HgZn2Be3Te6 (Pmc21), (100) surface by r²SCAN => surface energy 0.25 J/m²
Hf₅As₄ (I4/m) by r²SCAN => volume 20.6 Å³ per atom
TiTa₃Si₂ (Cmmm), (201) surface by r²SCAN => surface energy 2.73 J/m²
Ba₂AuO₃ (C2/m) by r²SCAN+rVV10 => density 7.82 g/cm³, energy above competing phases 26 meV/atom, cohesive energy 4.93 eV/atom
Ba₄Zr₄Al₁₄Te (P-3m1) by r²SCAN => shear modulus 21 GPa, Young's modulus 51 GPa
Hf₃SnO₈ (P-1) by r²SCAN => volume 11.6 Å³ per atom
Sr₃SnO₄(O₂) (P2₁/c) by r²SCAN => shear modulus 47 GPa, Young's modulus 123 GPa
Ge₉O₁₆ (P1) by r²SCAN => density 5.91 g/cm³, energy above competing phases 39 meV/atom, cohesive energy 4.92 eV/atom
PdGe₇V₁₆O₄₈ (P-1) by r²SCAN+U => density 4.98 g/cm³, energy above competing phases 51 meV/atom
ZnBeAlPN4 (P21/c) by r²SCAN => energy of formation -1.03 eV per atom
LiLaTe2 (R-3m) by r²SCAN+rVV10 => mean surface energy of the equilibrium shape 0.41 J/m², flatness of the equilibrium shape 1.71, elongation of the equilibrium shape 1, sphericity of the equilibrium shape 0.84, formation energy of a 5 nm particle -1.472 eV per atom
NaHoTi₂O₆ (P2₁/m) by r²SCAN => density 5.79 g/cm³, energy above competing phases 26 meV/atom
CuInGaO₄ (P2₁/m) by HSE => computed least direct gap 2.43 eV, computed band gap with spin-orbit coupling 2.42 eV
Mg₂As₂O₇ (magnesium pyroarsenate) (P2₁/c) by r²SCAN => bulk modulus 106 GPa
Ta₃Au₂C₂ (P-3m1), (0001) surface by r²SCAN => work function 4.14 eV
LaSbTe (P4/nmm), (001) surface by r²SCAN+rVV10 => surface energy 0.48 J/m²
MoCd7As16 (I222), (011) surface by r²SCAN+rVV10 => surface energy 0.63 J/m²
Pb₂Ge(SeO₃)₄ (P2₁/c) by r²SCAN => density 5.92 g/cm³, energy above competing phases -6 meV/atom, cohesive energy 3.95 eV/atom [observed: Pb2Ge(SeO3)4 (monoclinic): density 6.036 g/cm³ (single crystal, calculated from X-ray cell)]
Cu₃BS₃ (Pnma) by r²SCAN+rVV10 => bulk modulus 84 GPa
MgHg₂ZnTe₄ (I-42m) by r²SCAN+rVV10 => computed band gap 0.78 eV
Li₂V₇S₈ (P-3m1) by r²SCAN => volume 15.6 Å³ per atom
Ni5B3 (I4/mcm) by r²SCAN => volume 8.4 Å³ per atom
NaBiS₂ (sodium bismuth sulfide) (C2/c) by r²SCANh => volume 24.2 Å³ per atom
trirutile Al₂TeO₆ by r²SCAN+rVV10 => energy of formation -2.48 eV per atom